Calculations on a beryllium–selenium defect pair (Be_In–Se_P) in zinc-blende indium(III) phosphide (#216) (q = 0, C3v) with RPBE at r²SCAN's lattice yield a mean distance from Be to 3 P neighbours (for the defect's Be, 64-site cell, one k-point) of 2.215 Å.